Simulation summary

With HSE06-D3(BJ)//r2SCAN+rVV10, we obtain for the reaction O-Hf(C5H5)(NMe2)2* + iPrOH → O-Hf(C5H5)(NMe2)(OiPr)* + HNMe2 (co-reactant's ligand exchange; following O-H* + HfCp(NMe2)3 → O-Hf(C5H5)(NMe2)2* + HNMe2; the grafted Hf is bonded to one O of the surface) on alpha-cristobalite SiO$_{2}$ (101) surface, single silanol coverage 4.9 /nm² (lateral cell area of 1.63 nm²) (remark: r2SCAN+rVV10 missed its lab check on barriers; a higher saddle may lie on the way; a lower path may exist; other bonds change too) a reverse barrier (from the adsorbed products) of 1.13 eV. With rev-vdW-DF2//r2SCAN+rVV10, we obtain for the etch step H(g) → H (on the site's own Si), with the surface's Si-Si (the named bond) parted, which frees SiH2(OH)2 (the first reaction of H• near the Si-Si back bond of (*Si)SiH(OH)2) on Si(111) with one H on each top Si atom (A = 1.15 nm² per surface cell) (remark: r2SCAN+rVV10 missed its lab check on barriers; another bond may react more easily; its electronic state is in doubt; semilocal DFT tends to lower or remove radicals' barriers) a reverse barrier of 1.34 eV. Calculations on a Si dangling bond (backed by three C) near the interface of SiO2 on 4H-SiC(1-100) (0.3 Å into the 4H-SiC from interface 2, total charge 0, reaction: Si• + H2 → Si-H + H) with r²SCAN (remark: one path at one site in one model; the end was held apart, and is no minimum; a doubtful saddle; no saddle lies above both ends; the same calculation in HSE06 missed its lab check) yield a reverse barrier of 0.00 eV. With HISS, we obtain for a Si dangling bond (backed by three Si) near the interface of SiO2 on Si0.75Ge0.25(001) strained to Si (0.8 Å into the Si0.75Ge0.25 from interface 2, total charge 0, reaction: Si• + H2 → Si-H + H) (remark: one path at one site in one model; the released atom ends up bonded, not free; an end point may not be fully relaxed; the path dips below its end; the same calculation in HSE06 missed its lab check) a reverse barrier of 0.88 eV and a reaction energy (final less initial state) of 0.30 eV.